* MgZnSe2 [R3m], -3% biaxial strain in the (0001) plane: r2SCAN volume 23.5 Å³/atom
* trigonal Sn2Ge7Si3 [No. 156]: PET-OMat-S (machine-learned potential) bulk modulus 56 GPa
* trigonal SnMoS3Te [No. 156]: rVV10 volume 24.0 Å³/atom
* tetragonal Ta2Si3C4Ge [No. 119]: PET-OMat-S (machine-learned potential) (remark: without LO-TO splitting) top optical phonon 733 cm-1
* orthorhombic Sr2Ni2SiGe5 [No. 38]: PBEsol longitudinal speed of sound in a polycrystal 4.945 km/s, transverse speed of sound in a polycrystal 2.784 km/s, elastic Debye temperature 350.1 K
* tetragonal Zn2GeTe4 [No. 121], ε_[100] = +1.5%, uniaxial: MACE-MPA-0+D3(BJ) (machine-learned potential) (remark: without LO-TO splitting) top optical phonon 214 cm-1
* PNS [P32]: PBEsol (remark: without LO-TO splitting) top optical phonon 1175 cm-1
* MoZnB4 [Immm]: LDA density of states within about 0.2 eV of the Fermi level 0.308 states/eV per atom
* hexagonal GaBr2I [No. 194]: r2SCAN density 3.616 g/cm³, mean distance to the nearest neighbour 2.828 Å, lattice constant a 4.682 Å, lattice constant c 17.24 Å, mean distance from the Ga site to its 6 nearest neighbours 3.133 Å
* RuPt3Ni2 [P3m1], on the lattice of RuCo3Ni2: PET-OMat-S (machine-learned potential) (remark: without LO-TO splitting) top optical phonon 416 cm-1
* hexagonal TaInS2 [No. 187], ε_[0001] = +2.4%, uniaxial: HSE06 volume 21.2 Å³/atom
* W2Mo2Te3S3Se2 [Pm]: rVV10 (remark: doubtful: it relaxed to a cell whose proportions differ from the given one's by over 8%) mean electron mass 0.67 m_e